Q: What does r²SCAN on HSE06 geometries give for a hafnium-for-zirconium substitution paired with a tantalum-for-zirconium substitution in monoclinic zirconia (space group P2₁/c) (charge 0, spin 1/2, about C1 symmetry, nucleus: O with 1 Ta at 2.15 Å and 3 Zr at 2.18 to 2.29 Å, 2.15 Å from the atom with the most spin)?
A: The ¹⁷O quadrupolar coupling constant CQ is -1.10 MHz and the integrated spin magnetization in the atom's Voronoi volume is 0.041 electrons.

Q: What does hybrid DFT (HSE06) give for a hafnium-for-silicon substitution paired with a zirconium-for-silicon substitution in α-quartz silica (space group P3₂21) (charge -1, spin 1/2, about C1 symmetry, nucleus: O with 1 Hf at 1.92 Å and 1 Zr at 1.98 Å, 1.98 Å from the atom with the most spin) (remark: a lower, rearranged state exists; the sign means little, as η is near 1)?
A: The ¹⁷O quadrupolar coupling constant CQ is 1.31 MHz and the quadrupolar asymmetry parameter ηQ is 0.93.

Q: What does r²SCAN on HSE06 geometries give for an iron-for-gallium substitution paired with a hafnium-for-gallium substitution in beta-gallium oxide (charge +1, spin 5/2, on the Ga site with 6 O at a mean 2.00 Å and the Ga site with 6 O at a mean 2.00 Å, about C1 symmetry, nucleus: O with 3 Ga at 1.87 to 2.09 Å and 1 Fe at 2.05 Å, 2.05 Å from the atom with the most spin)?
A: The ¹⁷O quadrupolar coupling constant CQ is -2.45 MHz and the integrated spin magnetization in the atom's Voronoi volume is 0.101 electrons.

Task: estimate the hybrid DFT (HSE06) result for C on O's site next to Ca on Hf's site in monoclinic HfO2 (space group P21/c) (charge 0, spin 1, on the O site with 3 Hf at a mean 2.08 Å, about C1 symmetry, nucleus: O with 3 Hf at 2.02 to 2.10 Å, 2.67 Å from the atom with the most spin) (remark: the sign means little, as η is near 1).
Answer: ¹⁷O quadrupolar coupling constant CQ -0.83 MHz and quadrupolar asymmetry parameter ηQ 0.97